- AgAsCaO4 (No. 63): DFT (r2SCAN) computed band gap 1.9 eV
- Ti3Mn3IrRh2Sn3 (Imm2): HISS+SOC computed band gap 1.1 eV
- Pb2Se2SnTe (No. 156): DFT (PBEsol) lowest optical phonon at the zone centre (negative if imaginary) 46.41 cm⁻¹
- CdB2PbO6 (R-3): M06-SX computed band gap 3.4 eV
- N4TiY3 (No. 65), lattice parameters set to Y3ZrN4 values: DFT (PBEsol) density of states within about 0.2 eV of the Fermi level 0.209 states/eV per atom
- ordered Sn0.375Si0.125Ge0.5 (No. 38), +1% (100) biaxial strain, out-of-plane dimension fixed: hybrid DFT (HSE06) energy relative to the unstrained cell 2.445 meV/atom, mean in-plane stress, positive in tension 1.396 GPa
- GaN2Y (No. 160): DFT (PBEsol) hole mass (harmonic mean over directions) 1.752 m_e
- black P: r2SCAN+D3(BJ) longest distance from P to its first shell of neighbours 2.246 Å
- AlAs2Ga2P (No. 8): DFT (LDA) hole mass (harmonic mean over directions) 0.190 m_e
- GaSTi2 (No. 160): HSEsol computed band gap 0.0 eV
- CdRu2Ti6Zn3 (No. 107): MACE-MPA-0 (machine-learned potential) shear modulus (Hill average) 49.40 GPa, Young's modulus (Hill average) 131.4 GPa, highest zone-centre vibration of the computed cell 241.9 cm⁻¹, energy of mixing from Ti3RuZn2 and Ti3RuCd2 in the P4/mmm structure 22.04 meV/atom, Poisson's ratio (Hill average) 0.330, longitudinal speed of sound in a polycrystal 5.270 km/s
- AuCu4Hf (No. 216), biaxially strained by +2% in the (001) plane: hybrid DFT (HSE06) lowest optical phonon at the zone centre (negative if imaginary) 86.67 cm⁻¹
- ordered InP0.5Sb0.5 (No. 160), at p = 3 GPa: MACE-MPA-0 (machine-learned potential) volume 29 Å³/atom
- GaInSSe (No. 160), biaxially strained by -3% in the (0001) plane: vdW-DF3-opt1 energy relative to the unstrained cell 15.49 meV/atom, mean in-plane stress, positive in tension -3.360 GPa
- ordered ZnTe0.5Se0.5 (No. 8): DFT (r2SCAN) (remark: without LO-TO splitting) highest zone-center phonon frequency 233 cm-1
- stannite CdCu2SiTe4 (No. 121), biaxially strained by +1% in the (001) plane: evGW@r2SCAN computed band gap 1.1 eV